B3LYP-D4/C-PCM with no outer waters predicts that the aqueous [Pd(NH2OH)(H2O)3]²⁺ ion (square planar, singlet, ligand bound by 1 amine N, protonated at O on N; ligand, in any protonation state: hydroxylamine) has a d(Pd–N_amine) of 2.006 Å, a shortest Pd–OH2 bond length of 2.056 Å and a largest Pd–Ow bond distance of 2.084 Å.